DFT results

We ran r2SCAN-D4/SMD//B3LYP-D4 on the Ti-O bond-breaking reaction in wet etching of Ti silicate by aqueous HF (cluster model Ti(OH)3-OSi(OH)3) (1 M etchant, 3 more waters treated explicitly, bond from the metal to the incoming group forms first) (remark: this method missed its lab check; includes the metal's uptake of water; the metal may hold too few waters; forms with a further bridge, which can be much lower, were left out) and found that its free energy of the pre-reaction complex with respect to the isolated reactants at 25 °C is -0.4 kJ mol⁻¹, its G(TS1) − G(separated reactants) for Ti–F bond formation with H transfer at 25 °C is 10.0 kJ mol⁻¹, its Gibbs free energy of the first intermediate (bond intact, new non-water ligand on the metal) relative to the separated reactants at 25 °C is -36.8 kJ mol⁻¹, its ΔG‡(TS2, H transfer) measured from the separated reactants at 25 °C is -6.3 kJ mol⁻¹, its G(INT2) − G(separated reactants) at 25 °C (bond intact, new non-aqua ligand on the metal) is -4.3 kJ mol⁻¹ and its ΔG(TS3, Ti–O cleavage) vs. separated reactants at 25 °C is -1.9 kJ mol⁻¹.

We ran transition-state theory on ωB97M-V//r2SCAN+rVV10 on the reaction O-H* + Hf(NMe2)4 → O-Hf(NMe2)3* + HNMe2 (Hf(NMe2)4 = tetrakis(dimethylamido)hafnium) at a full inhibitor layer of bis(dimethylamino)dimethylsilane (bound by SiMe2(NMe2)2 + H* → SiC4H12N* + C2H7N; 2.1 per nm²) on amorphous SiO2 surface with an OH density of 4.1 nm⁻² (surface cell area 1.45 nm², p = 10 Pa) (remark: not checked against measurements; one patch of a glass that a learned potential made; the slab has a lower form; with estimated vibrations) and found that its Arrhenius activation energy of the surface reaction starting from the adsorbed state at 250 °C is 0.44 eV, its log10 of the first-order rate constant for reaction of the adsorbed species, in s⁻¹, at 250 °C is 7.1, its log10 of the reverse rate constant in s⁻¹ at 250 °C is 1.3, its Arrhenius activation energy for desorption of the gaseous product at 250 °C is 0.53 eV, its log10 of the first-order rate constant for desorption of the gaseous product in s⁻¹ at 250 °C is 10.3 and its log10 of the reaction probability at 250 °C is -5.0.

We ran optB88-vdW//r2SCAN+rVV10 on RuO4 adsorbed on Cu native-oxide surrogate, Cu2O(100) with 5.6 bridging OH per square nanometer (1.43 nm² surface unit cell) (remark: not checked against measurements; an electron probably moves on adsorption; its electronic state is in doubt) and found that its molecular E_ads, negative for exothermic adsorption is -1.66 eV.

When the band of the Sn-H stretch of SnH bonded to three Si (one mode per cell) at the reacting site before the step Cl* + H* → HCl(g) (at neighbouring atoms of two dimers in one row (Si-Cl and Sn-H)) on otherwise clean Si(001)-2×1 (2.4 nm² cell) is calculated with rev-vdW-DF2, the mean bond length ⟨r⟩ of the stretching bonds is 1.735 Å.

We ran r2SCAN-D4/SMD//B3LYP-D4 on the aqueous cleavage of the Hf-O bond of Hf(OH)3-OZr(OH)3 (a cluster model of doped or mixed HfO2) by F⁻ (1 M etchant, 3 more waters treated explicitly, bond from the metal to the incoming group forms first) (remark: this method missed its lab check; the metal has fewer neighbors than in many solids, so may react far more easily than its film; the metal may hold too few waters; ωB97M-V's barriers on metals are below measured ones; forms with a further bridge, which can be much lower, were left out) and found that its Δ‡G at 25 °C (greatest increase from the reactants or any preceding local minimum) is 56.9 kJ mol⁻¹ and its log10 of the per-bond transition state theory rate in s⁻¹ at 25 °C in 1 M etchant is 2.8.

When the etch step *NH + HF(g) → F (on 1 Ga) + *NH-H (HF splitting its H-F bond; once the site has reacted with 1 HF) on adsorbate-free GaN(10-10) (0.99 nm² supercell) is calculated with r2SCAN+rVV10, the N-H distance at the transition state (a bond that the reaction forms) is 1.38 Å, the fluorine–hydrogen separation in the transition state for the bond that breaks is 1.10 Å and the TS imag. freq. (lower limit) is 398 1/cm.

When the reaction Hf(NMe2)4 → HfC8H24N4(H)* (in which the surface's O-H bond parts, with what it took from the surface in brackets; Hf(NMe2)4 = tetrakis(dimethylamido)hafnium) at a full inhibitor layer of pivalic acid (bound by tBuCOOH + OH* → C5H9O2* + H2O; 3.3 per nm²) on amorphous HfO2 surface with an OH density of 6.7 nm⁻² (surface cell area 1.19 nm², p = 10 Pa) is calculated with transition-state theory on optB88-vdW//r2SCAN+rVV10 (remark: not checked against measurements; a product has no bond to the surface, and might desorb; an unconfirmed saddle; one patch of a glass that a learned potential made; the product can fall back, so it assumes a further step that takes 1 s; with estimated vibrations), the common logarithm of the net per-site reaction rate in s⁻¹ at 150 °C, competition from other reactions ignored is -25.6, the common logarithm of the net per-site reaction rate in s⁻¹ at 250 °C, competition from other reactions ignored is -24.7 and the common logarithm of the net per-site reaction rate in s⁻¹ at 350 °C, competition from other reactions ignored is -24.0.

When the H-Cl pair (H_i–Cl_O) in α-aluminium oxide [R-3c, no. 167] (charge 0, atom: O with 3 Al at 1.83 to 1.92 Å, 2.7 Å from the defect) is calculated with HSE06 ΔSCF on r2SCAN geometries (remark: such values missed their lab check), the E_B(O 1s) − E_B(O 1s, perfect crystal) is -0.52 eV.